Simulation summary

DFT (r2SCAN) predicts that NaZrPO5 (C2/c) (remark: doubtful) has a hole mass (harmonic mean over directions) of 0.864 m_e.
hybrid DFT (HSE06) gives B2CO (I-42d) a calculated band gap of 4.2 eV.
DFT (LDA) gives Ti2SSeTe2 (P3m1) (biaxially strained by -1.2% in the (0001) plane) a density of states within about 0.2 eV of the Fermi level of 0.476 states/eV per atom, an energy relative to the unstrained cell of 2.440 meV/atom and a mean in-plane stress, positive in tension of -1.473 GPa.
DFT (r2SCAN) predicts that SrLaGa4 (I-4m2) (keeping the SrLaSi4 lattice) has a resistivity times mean free path, ρλ (along c) of 11.54 10⁻¹⁶ Ω m².
hybrid DFT (HSE06) predicts that AcAgOSe (P4/nmm) has a formation energy of -2.1 eV/atom.
DFT (LDA) predicts that Mo4STe7 (P3m1) (-3% uniaxial strain along [0001]) has an energy relative to the unstrained cell of 4.655 meV/atom and a uniaxial stress, positive in tension of -2.155 GPa.
DFT (r2SCAN) predicts that TaWRu4Ag2 (C2/m) has a density of 13.71 g/cm³, a mean distance to the nearest neighbour of 2.716 Å, a lattice constant a of 9.694 Å, a lattice constant b of 5.456 Å, a lattice constant c of 5.432 Å and a β of the conventional cell of 123.9 °.
PET-OMat-S (machine-learned potential) predicts that InAl5N4P2 (R3) has a volume of 15 Å³/atom.